Relaxed structures from a DFT study of SiICH3 adsorbed on Si-terminated ZrSi2(021) (axes c < a < b)

They can include metastable forms and reference structures, such as a clean host or a free molecule. Learned potentials proposed many of the starting structures, and made any amorphous part.

A slab (CH3ISi37Zr18), relaxed in rev-vdW-DF2 with the first 30 atoms held:
60
Lattice="9.9472 0 0 -3.7619 9.2084 0 0 0 25" pbc="T T F"
Si 2.498 0.55 6
Si 4.559 3.619 6
Si 6.621 6.689 6
Si 7.399 1.712 6.352
Si -0.487 4.781 6.352
Si 1.575 7.851 6.352
Zr 9.669 0.187 7.045
Zr 1.783 3.256 7.045
Zr 3.845 6.326 7.045
Zr 4.782 1.242 7.301
Zr 6.844 4.311 7.301
Zr -1.041 7.381 7.301
Si -0.833 2.787 7.994
Si 1.229 5.856 7.994
Si 3.291 8.926 7.994
Si 2.007 0.879 8.345
Si 4.068 3.949 8.345
Si 6.13 7.018 8.345
Si 5.917 2.707 9.291
Si -1.969 5.777 9.291
Si 0.093 8.846 9.291
Si 8.756 0.8 9.642
Si 0.871 3.869 9.642
Si 2.932 6.939 9.642
Zr 3.141 2.345 10.335
Zr 5.202 5.414 10.335
Zr -2.683 8.484 10.335
Zr 6.14 0.33 10.591
Zr 8.202 3.4 10.591
Zr 0.316 6.469 10.591
Si 0.518 1.886 11.28
Si 2.583 4.944 11.302
Si 4.636 8.037 11.264
Si -2.478 6.145 11.639
Si 5.377 3.042 11.673
Si -0.421 9.201 11.669
Si 7.192 1.845 12.65
Si -0.662 4.908 12.584
Si 1.405 7.958 12.574
Si -3.622 9.068 12.936
Si 2.252 2.903 13.033
Si 4.341 6.039 12.976
Zr 6.627 4.493 13.582
Zr -1.29 7.542 13.634
Zr 4.521 1.353 13.697
Zr -0.395 2.498 13.836
Zr 1.644 5.569 13.868
Zr 3.713 8.632 13.879
Si 1.721 0.912 14.501
Si 3.898 4.183 14.47
Si 5.946 7.172 14.516
Si -0.877 5.03 14.924
Si 1.192 8.072 14.908
Si 7.098 1.994 15.036
Si 5.529 3.509 16.044
I 3.897 1.61 16.883
H 6.623 5.17 17.511
C 5.923 4.341 17.691
H 4.997 4.737 18.133
H 6.376 3.621 18.387

A slab (CH3ISi37Zr18), relaxed in rev-vdW-DF2 with the first 30 atoms held:
60
Lattice="9.9472 0 0 -3.7619 9.2084 0 0 0 25" pbc="T T F"
Si 2.498 0.55 6
Si 4.559 3.619 6
Si 6.621 6.689 6
Si 7.399 1.712 6.352
Si -0.487 4.781 6.352
Si 1.575 7.851 6.352
Zr 9.669 0.187 7.045
Zr 1.783 3.256 7.045
Zr 3.845 6.326 7.045
Zr 4.782 1.242 7.301
Zr 6.844 4.311 7.301
Zr -1.041 7.381 7.301
Si -0.833 2.787 7.994
Si 1.229 5.856 7.994
Si 3.291 8.926 7.994
Si 2.007 0.879 8.345
Si 4.068 3.949 8.345
Si 6.13 7.018 8.345
Si 5.917 2.707 9.291
Si -1.969 5.777 9.291
Si 0.093 8.846 9.291
Si 8.756 0.8 9.642
Si 0.871 3.869 9.642
Si 2.932 6.939 9.642
Zr 3.141 2.345 10.335
Zr 5.202 5.414 10.335
Zr -2.683 8.484 10.335
Zr 6.14 0.33 10.591
Zr 8.202 3.4 10.591
Zr 0.316 6.469 10.591
Si 0.509 1.885 11.291
Si 2.574 4.955 11.278
Si 4.634 8.021 11.277
Si 5.412 3.045 11.655
Si -2.472 6.116 11.655
Si -0.421 9.192 11.668
Si 7.227 1.816 12.583
Si -0.648 4.901 12.584
Si 1.41 7.961 12.568
Si 4.317 6.009 12.927
Si 2.222 2.919 13.013
Si -3.562 9.117 13.013
Zr 6.651 4.441 13.631
Zr 4.554 1.398 13.658
Zr -1.272 7.533 13.658
Zr 1.67 5.582 13.825
Zr 3.712 8.62 13.825
Zr -0.404 2.499 13.879
Si 3.962 4.107 14.49
Si 5.944 7.057 14.49
Si 1.813 1.009 14.563
Si 7.027 1.937 14.928
Si -0.836 5.041 14.928
Si 1.204 8.1 14.897
Si 4.848 5.652 16.108
H 2.94 6.928 17.087
I 6.637 4.446 17.494
C 3.786 6.362 17.501
H 3.405 5.539 18.123
H 4.401 7.027 18.126

A slab (CH3ISi37Zr18), relaxed in rev-vdW-DF2 with the first 30 atoms held:
60
Lattice="9.9472 0 0 -3.7619 9.2084 0 0 0 25" pbc="T T F"
Si 2.498 0.55 6
Si 4.559 3.619 6
Si 6.621 6.689 6
Si 7.399 1.712 6.352
Si -0.487 4.781 6.352
Si 1.575 7.851 6.352
Zr 9.669 0.187 7.045
Zr 1.783 3.256 7.045
Zr 3.845 6.326 7.045
Zr 4.782 1.242 7.301
Zr 6.844 4.311 7.301
Zr -1.041 7.381 7.301
Si -0.833 2.787 7.994
Si 1.229 5.856 7.994
Si 3.291 8.926 7.994
Si 2.007 0.879 8.345
Si 4.068 3.949 8.345
Si 6.13 7.018 8.345
Si 5.917 2.707 9.291
Si -1.969 5.777 9.291
Si 0.093 8.846 9.291
Si 8.756 0.8 9.642
Si 0.871 3.869 9.642
Si 2.932 6.939 9.642
Zr 3.141 2.345 10.335
Zr 5.202 5.414 10.335
Zr -2.683 8.484 10.335
Zr 6.14 0.33 10.591
Zr 8.202 3.4 10.591
Zr 0.316 6.469 10.591
Si 2.577 4.967 11.247
Si 0.501 1.885 11.263
Si 4.626 8.019 11.271
Si 5.445 3.039 11.643
Si -2.476 6.106 11.655
Si -0.394 9.169 11.652
Si 7.273 1.808 12.578
Si -0.649 4.873 12.587
Si 1.428 7.955 12.588
Si 2.293 2.998 12.96
Si -3.615 9.009 13.011
Si 4.348 5.986 13.057
Zr 4.634 1.358 13.619
Zr 6.665 4.442 13.648
Zr -1.247 7.48 13.646
Zr -0.356 2.489 13.84
Zr 1.656 5.57 13.823
Zr 3.741 8.612 13.859
Si 1.969 0.909 14.207
Si 4.006 3.959 14.496
Si 5.961 7.124 14.58
Si 7.06 1.948 14.915
Si -0.86 5.038 14.927
Si 1.209 8.083 14.936
Si 2.445 4.54 16.175
I 1.106 2.082 16.564
C 3.166 4.75 17.909
H 3.841 5.622 17.865
H 3.749 3.875 18.227
H 2.378 4.956 18.647

A slab (CH3ISi37Zr18), relaxed in rev-vdW-DF2 with the first 30 atoms held:
60
Lattice="9.9472 0 0 -3.7619 9.2084 0 0 0 25" pbc="T T F"
Si 2.498 0.55 6
Si 4.559 3.619 6
Si 6.621 6.689 6
Si 7.399 1.712 6.352
Si -0.487 4.781 6.352
Si 1.575 7.851 6.352
Zr 9.669 0.187 7.045
Zr 1.783 3.256 7.045
Zr 3.845 6.326 7.045
Zr 4.782 1.242 7.301
Zr 6.844 4.311 7.301
Zr -1.041 7.381 7.301
Si -0.833 2.787 7.994
Si 1.229 5.856 7.994
Si 3.291 8.926 7.994
Si 2.007 0.879 8.345
Si 4.068 3.949 8.345
Si 6.13 7.018 8.345
Si 5.917 2.707 9.291
Si -1.969 5.777 9.291
Si 0.093 8.846 9.291
Si 8.756 0.8 9.642
Si 0.871 3.869 9.642
Si 2.932 6.939 9.642
Zr 3.141 2.345 10.335
Zr 5.202 5.414 10.335
Zr -2.683 8.484 10.335
Zr 6.14 0.33 10.591
Zr 8.202 3.4 10.591
Zr 0.316 6.469 10.591
Si 0.512 1.898 11.264
Si 2.58 4.956 11.279
Si 4.645 8.014 11.302
Si 3.346 0.006 11.639
Si 5.403 3.063 11.669
Si 7.438 6.111 11.673
Si 7.229 1.819 12.574
Si 1.4 7.978 12.584
Si -0.694 4.915 12.651
Si 2.202 2.929 12.936
Si 4.314 5.973 13.033
Si -3.545 9.109 12.976
Zr 4.533 1.403 13.634
Zr -1.258 7.562 13.581
Zr 6.583 4.423 13.698
Zr 1.667 5.568 13.836
Zr -0.411 2.493 13.88
Zr 3.706 8.639 13.867
Si 1.822 1.033 14.516
Si 3.782 3.982 14.501
Si 5.96 7.252 14.469
Si 7.015 1.933 14.908
Si 1.185 8.1 14.923
Si -0.787 5.066 15.037
Si -2.358 6.58 16.044
I 5.96 4.68 16.884
H -1.277 8.255 17.503
C -1.972 7.423 17.687
H -2.901 7.817 18.125
H -1.515 6.709 18.387
